SrNI (space group C2/m) / r²SCAN / E_form: -1.20 eV per atom
AsTl (space group R-3m, rhombohedral) / GGA-PBE / E_form: 0.02 eV per atom
CaCu2Li3 (space group P6/mmm, hexagonal) / r²SCAN / E_form: 0.03 eV per atom
CGaY3 (space group Pm-3m, cubic) / r2SCAN+rVV10 / E_form: -0.61 eV per atom
Ga2InLi2 (space group R-3m, rhombohedral) / GGA-PBE / E_form: -0.20 eV per atom
BaPb3 (space group Pm-3m, cubic) / r²SCAN / E_form: -0.46 eV per atom; vs experiment: BaPb3 (R-3m): formation enthalpy = -42 kcal/mol (298 K)
Hg6O7Si2 (space group C2/m, monoclinic) / r²SCAN / E_form: -1.41 eV per atom
CaCu4Al (space group Cmmm) / r²SCAN / E_form: -0.21 eV per atom
La3LuO (space group Pm-3m, cubic), spin-paired calculation / r²SCAN / E_form: -1.23 eV per atom
LaNbO6Ti (space group P21/c, monoclinic) / r²SCAN / E_form: -3.40 eV per atom
B5Li3O9 (space group P21, monoclinic) / r²SCAN / E_form: -2.53 eV per atom
Rb2CdIn4As (space group P4mm) / r²SCAN / E_form: -0.31 eV per atom
F7In2Tl3 (space group P312, trigonal) / optB86b-vdW / E_form: -2.01 eV per atom
GaO6Sr2Ta (space group I4/m, tetragonal) / r2SCAN+rVV10 / E_form: -3.12 eV per atom
As3Sn (space group R-3m, rhombohedral) / r²SCAN / E_form: -0.04 eV per atom
NO2Cl (space group P21) / optB86b-vdW / E_form: -0.28 eV per atom
Cs2Sb2Si (space group Ibam, orthorhombic) / r2SCAN+rVV10 / E_form: -0.46 eV per atom
IrMgZn2 (space group Fm-3m, cubic) / r²SCAN / E_form: -0.30 eV per atom
HgPdS2 (space group P21/c) / r2SCAN+rVV10 / E_form: -0.35 eV per atom
F2ILiO2 (space group Cmcm, orthorhombic) / r2SCAN+rVV10 / E_form: -1.56 eV per atom
Br4CsCu (space group P21/c, monoclinic) / r2SCAN+rVV10 / E_form: -0.88 eV per atom
LaPtBC (space group P4/nmm) / GGA-PBE / E_form: -0.51 eV per atom
Li2NaSb (space group Imm2, orthorhombic) / r²SCAN / E_form: -0.66 eV per atom
K4CdP2 (space group R-3m) / r2SCAN+rVV10 / E_form: -0.46 eV per atom